First-principles data

Compound & Symmetry & Case & Method & Remark & Isotropic ¹⁹³Ir hyperfine coupling a [MHz] \\
\hline
bixbyite In2O3 & No. 206 & Ir atom occupying an In lattice site (Ir_{In}), charge +2, spin 1, on the In site with 6 O at a mean 2.18 Å, about Ci symmetry, nucleus: Ir with 6 O at 1.90 to 2.02 Å, part of the defect and with the most spin & DD-PBE0 on HSE06 geometries & transition-metal guests' couplings missed their lab check; much of the isotropic part may be the PAW potential's error; the PAW potential made test molecules' isotropic parts too large; the orbital term is left out, and may be large; the isotropic part lacks core polarization & -76.4 \\